Simulation summary

polar orthorhombic HfO₂ (space group Pca2_1) with 3.12% of the cations replaced by Mg and 3.12% by W (stress-free, one quasi-random Hf30MgWO64 cell) was studied in r2SCAN+rVV10, where its effective coordination number around Mg equals 6.3, its mean bond distance of Mg to its bonded neighbours equals 2.158 Å, its effective coordination number around Hf equals 6.7, its mean bond distance of Hf to its bonded neighbours equals 2.128 Å, its effective coordination number around W equals 6.4 and its mean bond distance of W to its bonded neighbours equals 1.974 Å.